First-principles data

PET-MAD-S 1.6 (machine-learned potential) predicts that Ba3Rh3CuIr2Sn6 (F222) has a transverse elastic wave velocity in the polycrystal of 1.577 km s⁻¹ and a Debye temperature from elastic constants of 182.4 K.